Calculated properties

With transition-state theory on r²SCAN+rVV10, we obtain for the reaction Si-C + H2O → Si-OH + H-C of one molecule with one Si-C bond in amorphous hydrogenated silicon carbonitride (a-SiCN:H) containing 21 at.% hydrogen (Si46N32C26H28 model) (at one 1.92 Å bond picked for a low transition state, with the attacked Si bonded to 1 H, 1 N and 2 C, and the leaving C to 1 H and 3 Si at angles of 97°, 112° and 133° to the bond) (remark: not checked against measurements; the glass is a bond-switching model; other bonds change too; this glass's gap and easiest reactions may be those of defects; no tunnelling or back reaction) a decadic logarithm of the rate coefficient in s⁻¹ for a molecule in the site neighbouring the bond at 400 °C of 7.3, a log10(r/s⁻¹) for the per-bond rate r at 400 °C and an equilibrium gas pressure of 1 bar of 2.9, a decadic logarithm of the rate coefficient in s⁻¹ for a molecule in the site neighbouring the bond at 900 °C of 9.5 and a log10(r/s⁻¹) for the per-bond rate r at 900 °C and an equilibrium gas pressure of 1 bar of 3.5.